When the reaction O-H* + Ru(acac)3 → O-Ru(acac)2* + Hacac (Ru(acac)3 = tris(acetylacetonato)ruthenium) at a full inhibitor layer of bis(dimethylamino)dimethylsilane (bound by SiMe2(NMe2)2 + H* → SiC4H12N* + C2H7N; 0.7 per nm²) on methylated amorphous SiO2 (a model of SiOCH), with 2.8 Si-CH3 and 1.4 OH per nm² (1.45 nm² cell) is calculated with HSE06-D3(BJ)//r2SCAN+rVV10 (remark: not checked against measurements; one patch of a glass that a learned potential made; the slab may have a lower form), the ΔE_TS (vs. separated reactants) is 1.51 eV, the reaction energy from the separated reactants to the adsorbed products is 0.97 eV and the ΔE_rxn (separated reactants → separated products) is 1.48 eV. When a Zn atom (neighbours O at 1.92, 1.97, 2.00 and 2.00 Å; nearest metal Ga at 3.08 Å; 4.64 Å from the defect) at an O vacancy (charge +1; the missing O was bonded to 1 Ga and 2 Zn; nearest metals Ga at 1.8 Å, Zn at 1.9 Å, Zn at 2.6 Å, Zn at 2.8 Å and Zn at 2.9 Å) in amorphous gallium-zinc oxide (1:5 Ga:Zn) is calculated with r2SCAN (remark: not checked against measurements; a learned potential made the glass; the isotropic part lacks core polarization; this form is never the stable one in HSE06), the A_iso(⁶⁷Zn) is 13.4 MHz, the ⁶⁷Zn hyperfine principal value (smallest in magnitude) is 12.6 MHz, the principal ⁶⁷Zn hyperfine coupling constant of intermediate magnitude is 12.9 MHz and the ⁶⁷Zn hyperfine principal value (largest in magnitude) is 14.8 MHz. We ran RPBE//rev-vdW-DF2 on the reaction NbH3* → NbH2* + H* on Si-terminated NbSi2(10-12) (remark: this method puts whole depositions too far uphill; the surface itself rearranges) and found that its ΔE of reaction with adsorbates at infinite separation is -0.35 eV. We ran RPBE on rescaled r2SCAN geometries on a free-standing 0.75 nm diameter [111] nanowire of Al (Fm-3m) (19 atoms per repeat) (remark: not checked against measurements) and found that its formation energy per atom relative to the parent bulk crystal at 0 K is 0.540 eV/atom and its (E − E_bulk)/A at 0 K (A the nominal surface area) is 0.98 J m⁻².